Calculated properties

Ir(111) (clean surface), surface Ir atom (bonded to 9 Ir, and to O of the adsorbate; level with the adsorbate-free surface's top heavy atom; one of 2 alike) beside intact adsorbed hexafluoroacetylacetone (enol), adsorbate coverage of 0.98 per nm² | r2SCAN ΔSCF on r2SCAN+rVV10 geometries (remark: its lab check passed, but had no case like this) | Fermi-referenced Ir 4f7/2 XPS binding energy calibrated to a single measured peak 60.45 eV | E_B(Ir 4f7/2) − E_B(substrate Ir 4f7/2) -0.36 eV | Ir 4f7/2 initial-state shift vs. the substrate line -0.34 eV | final-state contribution to the Ir 4f7/2 core-level shift relative to the substrate peak -0.02 eV